Computed values

| crystal | system | functional | remark | result |
|---|---|---|---|---|
| a-Si3N4 with 4.3 NH2/nm² and 4.3 NH/nm² | Mo(CO)6 adsorbed on a full inhibitor layer of 2,2,6,6-tetramethyl-3,5-heptanedione (enol) (bound by Hthd + NH2* → C11H19O2* + NH3; 1.7 per nm²), less one molecule per cell,, 1.16 nm² cell | r2SCAN+rVV10 | one patch of a glass that a learned potential made; the reference layer relaxed to a lower form; the slab has a lower form | minimum interatomic distance between O of the adsorbed molecule and H of the substrate surface 2.24 Å; height of the precursor Mo atom above the topmost heavy atom of the undisturbed layer -0.9 Å; q_Bader of the adsorbed molecule -0.04 e |
| methylated amorphous SiO2 (a model of SiOCH), with 2.8 Si-CH3 and 1.4 OH per nm² | methoxytrimethylsilane adsorbed, 1.45 nm² cell | r2SCAN+rVV10 | one patch of a glass that a learned potential made; the slab may have a lower form | minimum interatomic distance between O of the adsorbed molecule and H of the substrate surface 1.69 Å; q_Bader of the adsorbed molecule 0.04 e |